Sb4As2SeS2 (C2/m) was studied in LDA (remark: doubtful: it includes the strain energy of another functional's geometry), where its excess enthalpy over a mechanical mixture of C2/m Sb4As2Se3 and C2/m Sb4As2S3 equals 6.934 meV per atom.